PBEsol gives Bi2CuMgSr [P3m1, no. 156] a mass density of 6.891 g cm⁻³, a ⟨d_NN⟩ of 2.907 Å, a lattice parameter a of 4.534 Å, a cell length c of 8.032 Å and a ⟨d⟩ from the Bi site to its 4 NNs of 2.810 Å.